{"formula": "rhombohedral ordered ZnIn0.5Al1.5O4", "sg": "R-3m", "case": "neutral O-site vacancy (next to 3 Al and 1 Zn), 28-atom cell", "xc": "r²SCAN", "mean outward shift of the defect site's first shell of neighbours [Å]": -0.033, "largest shift of a host atom [Å]": 0.276}
{"formula": "monoclinic Li3SbNi2O6", "sg": "C2/m", "case": "neutral Li-on-Ni antisite defect, 36-atom cell", "xc": "r²SCAN", "mean outward shift of the defect site's first shell of neighbours [Å]": 0.059, "largest shift of a host atom [Å]": 0.178}
{"formula": "triclinic ordered Cd0.375Zn0.625S0.625Se0.375", "sg": "P1", "case": "neutral Se-site vacancy (next to 4 Zn), 32-atom cell", "xc": "HSE", "mean outward shift of the defect site's first shell of neighbours [Å]": -0.121, "largest shift of a host atom [Å]": 0.799}
{"formula": "hexagonal AlV3C2", "sg": "P6_3/mmc", "case": "neutral vanadium-on-Al antisite defect, 48-atom cell", "xc": "r²SCAN", "mean outward shift of the defect site's first shell of neighbours [Å]": 0.001, "largest shift of a host atom [Å]": 0.029}
{"formula": "triclinic SnGaBa2P", "sg": "P-1", "case": "neutral Ba-site vacancy (3-fold site), 30-atom cell", "xc": "r²SCAN", "mean outward shift of the defect site's first shell of neighbours [Å]": 0.085, "largest shift of a host atom [Å]": 0.136}
{"formula": "Ni2HfGe2", "sg": "I4/mmm", "case": "neutral Ge-on-Ni antisite, 25-atom cell", "xc": "r²SCAN", "mean outward shift of the defect site's first shell of neighbours [Å]": 0.188, "largest shift of a host atom [Å]": 0.194}
{"formula": "tetragonal Ga2InPtLa", "sg": "P4/nmm", "case": "neutral Pt-site vacancy, 30-atom cell", "xc": "r²SCAN", "mean outward shift of the defect site's first shell of neighbours [Å]": -0.484, "largest shift of a host atom [Å]": 1.964}
{"formula": "hexagonal InPd6Sb", "sg": "P-6m2", "case": "neutral Pd-site vacancy (site 1 of 2), 24-atom cell", "xc": "r²SCAN", "mean outward shift of the defect site's first shell of neighbours [Å]": -0.037, "largest shift of a host atom [Å]": 0.093}
{"formula": "tetragonal In4La3Ge", "sg": "I4/mcm", "case": "neutral Ge-site vacancy, 32-atom cell", "xc": "r²SCAN", "mean outward shift of the defect site's first shell of neighbours [Å]": 0.194, "largest shift of a host atom [Å]": 0.262}
{"formula": "tetragonal ZnNi2Co", "sg": "I4/mmm", "case": "neutral Ni-site vacancy, 32-atom cell", "xc": "GGA-PBEsol", "mean outward shift of the defect site's first shell of neighbours [Å]": -0.022, "largest shift of a host atom [Å]": 0.072}
{"formula": "TeAsI", "sg": "P21/m", "case": "neutral Te vacancy, 24-atom cell", "xc": "r2SCAN+D3(BJ)", "mean outward shift of the defect site's first shell of neighbours [Å]": -0.176, "largest shift of a host atom [Å]": 0.605}
{"formula": "rhombohedral ZrHf2Al4C6", "sg": "R3m", "case": "neutral Zr-on-Hf antisite defect (site 1 of 2), 52-atom cell", "xc": "r²SCAN", "mean outward shift of the defect site's first shell of neighbours [Å]": 0.014, "largest shift of a host atom [Å]": 0.014}
{"formula": "rhombohedral ordered GaP0.875As0.125", "sg": "R3", "case": "neutral Ga-site vacancy (site 4 of 4), 32-atom cell", "xc": "r²SCAN", "mean outward shift of the defect site's first shell of neighbours [Å]": 0.060, "largest shift of a host atom [Å]": 0.477}
{"formula": "monoclinic Ti5NbO12", "sg": "C2/m", "case": "neutral O-site vacancy (site 4 of 5), 36-atom cell", "xc": "r²SCAN", "mean outward shift of the defect site's first shell of neighbours [Å]": 0.343, "largest shift of a host atom [Å]": 0.406}
{"formula": "Sr3HfFe2O9", "sg": "P-3m1", "case": "neutral Fe vacancy, 45-atom cell", "xc": "r²SCAN", "mean outward shift of the defect site's first shell of neighbours [Å]": 0.203, "largest shift of a host atom [Å]": 0.266}
{"formula": "rhombohedral AgMg3Ba2", "sg": "R-3m", "case": "neutral Ag-site vacancy, 24-atom cell", "xc": "r²SCAN", "mean outward shift of the defect site's first shell of neighbours [Å]": 0.183, "largest shift of a host atom [Å]": 0.191}